Computed values

optPBE-vdW gives a neutral Au vacancy (4-fold site) in Y2PdAu3Ga4 [P-4m2] (30-atom cell) a density of states within about 0.4 eV of the Fermi energy of 0.472 states/eV per atom. LDA (VWN) predicts that tetragonal In2AuTi [P4/mmm, no. 123] has a density of states within about 0.4 eV of the Fermi energy of 0.565 states/eV per atom. r²SCAN predicts that monoclinic InIrO4 [P2/c, no. 13] has a density of states within about 0.4 eV of the Fermi energy of 0.693 states/eV per atom. r2SCAN+SOC predicts that a neutral Hf-on-vanadium antisite defect (Hf_V) (site 2 of 3) in trigonal V3Nb2HfN6 [P3m1, no. 156] (48-atom cell) (remark: doubtful: the average over energy may be far from the value at the Fermi level itself, and can even change the other way) has a density of states within about 0.4 eV of the Fermi energy of 0.348 states/eV per atom.